DFT results

BeCd2Zn2Te5 (R3m), on the lattice of BeHg2Zn2Te5 by DFT-r2SCAN (remark: without LO-TO splitting) => highest optical phonon frequency at Γ 466 cm^-1
Cd₅HgSe₄Te₂ (P3m1) by PET-OMat-S (machine-learned potential) => bulk modulus B 40 GPa